A vacancy on O's site in baddeleyite (zirconium dioxide) (fourfold O site, charge +2, no free-carrier scattering, 1e20 defects/cm³, averaged over directions) was studied in HSE06 (partly with r2SCAN force constants) + T-matrix and Boltzmann transport (remark: the same calculation in r2SCAN missed its lab check on dopants that give free carriers; the defect's scattering is probably a little low; the host's anharmonic force constants fit less well than usual; a lower structure may have been missed; this charge state may not be the stable one), where its 200 K lattice thermal conductivity equals 12.7 W/(m·K).

Within LAK on r2SCAN geometries, an O atom (bonded to 3 In and 1 Ga; 3.50 Å from the defect) at an O vacancy holding two H (charge 0; as two H on metals; the missing O was bonded to 2 Ga and 1 Zn; nearest metals Ga at 1.6 Å, Ga at 2.1 Å, Zn at 2.1 Å, Ga at 3.2 Å and In at 3.5 Å) in amorphous multicomponent oxide with In, Ga and Zn cations in a mole ratio of 10:1:1 (remark: such values missed their lab check; a learned potential made the glass; includes a lasting rearrangement of the glass) is found to have a ¹⁷O QCC (C_Q) of -2.58 MHz.

Within r2SCAN, the (Hᵢ–Cl_S) defect complex in sphalerite (zinc sulphide) (charge 0, C2v symmetry, atom: the defect's H, with 2 Zn as neighbours) is found to have a Zn–H–Zn bond angle of 155 °.

Within optB88-vdW//rev-vdW-DF2, SiH₃CH₃(ads) → SiH₂CH₃(ads) + H(ads) on Ti₅Si₃(0001) with mixed Si/Ti termination (remark: the same calculation in rev-vdW-DF2 missed its lab check; the program warned about an electronic state; it probably has a faster way to split) is found to have an E_a from the adsorbed reactant of 0.43 eV and an apparent activation energy relative to the gas-phase reactant of -1.94 eV.

Within RPBE on r2SCAN geometries, one impact of a neutral 25 eV Ar atom on restructured bare β-Si₃N₄(0001) surface (incident along the normal, on a line that passes 0.67 Å from N 0.5 Å below the top and 1.64 Å from Si 0.9 Å below the top, slab at 0 K, at the moment of the greatest force on the projectile) (remark: not checked against measurements; one trajectory, not a mean) is found to have a PE vs. resting slab + distant projectile of 9.17 eV.

The reaction O(surface) + 2 HF(g) → 2 F(surface) + H2O(g) on rearranged form of fluorinated hexagonal La2O3(0001), with F, after replacing 1.7 O per nm² by 2 F each (1.20 nm² cell) was studied in rev-vdW-DF2//r2SCAN+rVV10 (remark: not checked against measurements), where its average ΔE of reaction over the coverage range from zero to the present coverage equals -1.87 eV and its average ΔE of reaction over the coverage range from 0.8 per nm² to the present coverage equals -2.12 eV.

Within B3LYP-D4/C-PCM, the second transition state in the aqueous cleavage of the Ge-Ge bond of GeH-Ge at a corner of a ten-atom cage cut from germanium and capped with H, as on a (111) face (a cluster model of germanium) by HF (3 further explicit waters, etchant at 1 mol/L, dissociative path; at this point: Ge-F forms) is found to have an internuclear distance of the scissile Ge–Ge bond to the leaving group of 3.411 Å, an imag. freq. (abs. value) of 145 cm^-1, an interatomic distance r(Ge-F) for the developing bond of 2.315 Å and an entering group–reaction centre–leaving group angle of 68 °.

Within r2SCAN, dissolved Mn in niobium trialuminide (space group No. 139) (rich limits set by the pure elements or spontaneous vacancies, ignoring other compounds) (remark: this method missed its lab check) is found to have a Nb-rich equilibrium activation enthalpy of diffusion via V_Al, with its most stable site as the zero of energy of 3.05 eV and an activation energy for Al-vacancy-mediated diffusion at equilibrium under Al-rich conditions, referenced to the most stable site of 5.01 eV.